Computed values

barium strontium arsenide Ba2SrAs [No. 160] | r2SCAN+rVV10 | shear modulus G: 5.6 GPa | Young's modulus: 14.8 GPa | lateral contraction ratio ν: 0.31 | ρ: 3.41 g/cm³ | bulk modulus: 13.0 GPa | universal anisotropy: 1.9
Ca2Y2Pd3 [R-3m] | r2SCAN | shear modulus G: 21.5 GPa | Young's modulus: 56.7 GPa | lateral contraction ratio ν: 0.32 | ρ: 5.61 g/cm³ | bulk modulus: 51.3 GPa | universal anisotropy: 1.2
GaLiSeS [No. 9] | r2SCAN | shear modulus G: 21.8 GPa | Young's modulus: 56.1 GPa | lateral contraction ratio ν: 0.29 | ρ: 3.61 g/cm³ | bulk modulus: 43.6 GPa | universal anisotropy: 1.2
nickel iron sulfide Ni3FeS4 [No. 215] | r2SCAN | shear modulus G: 26.0 GPa | Young's modulus: 67.3 GPa | lateral contraction ratio ν: 0.29 | ρ: 4.39 g/cm³ | bulk modulus: 54.1 GPa | universal anisotropy: 0.66
CuAuZn4 intermetallic [No. 12] | r2SCAN | shear modulus G: 30.4 GPa | Young's modulus: 84.2 GPa | lateral contraction ratio ν: 0.38 | ρ: 10.3 g/cm³ | bulk modulus: 122 GPa | universal anisotropy: 5.6
NaErO2 [R-3m] | r2SCAN | shear modulus G: 63.2 GPa | Young's modulus: 155 GPa | lateral contraction ratio ν: 0.23 | ρ: 6.90 g/cm³ | bulk modulus: 90.8 GPa | universal anisotropy: 1.1
lanthanum iridium silicide La3Ir4Si4 [No. 71] | r2SCAN | shear modulus G: 61.5 GPa | Young's modulus: 162 GPa | lateral contraction ratio ν: 0.31 | ρ: 10 g/cm³ | bulk modulus: 143 GPa | universal anisotropy: 0.18
ZrPt7 intermetallic [No. 139] | r2SCAN | shear modulus G: 74.4 GPa | Young's modulus: 203 GPa | lateral contraction ratio ν: 0.36 | ρ: 19.1 g/cm³ | bulk modulus: 248 GPa | universal anisotropy: 0.86
K2Sb4S7 [No. 15] | r2SCAN+rVV10 | shear modulus G: 11.5 GPa | Young's modulus: 29.6 GPa | lateral contraction ratio ν: 0.28 | ρ: 3.75 g/cm³ | bulk modulus: 22.1 GPa | universal anisotropy: 0.78
manganese germanide Mn3Ge2 [No. 166] | r2SCAN | shear modulus G: 70.1 GPa | Young's modulus: 159 GPa | lateral contraction ratio ν: 0.13 | ρ: 6.83 g/cm³ | bulk modulus: 72.3 GPa | universal anisotropy: 0.09
yttrium magnesium platinum germanide Y3Mg3PtGe2 [No. 189] | r2SCAN | shear modulus G: 55.3 GPa | Young's modulus: 135 GPa | lateral contraction ratio ν: 0.22 | ρ: 5.80 g/cm³ | bulk modulus: 79.3 GPa | universal anisotropy: 0.37
palladium zinc silicide Pd2ZnSi [No. 63] | r2SCAN | shear modulus G: 45.6 GPa | Young's modulus: 124 GPa | lateral contraction ratio ν: 0.36 | ρ: 8.94 g/cm³ | bulk modulus: 143 GPa | universal anisotropy: 0.89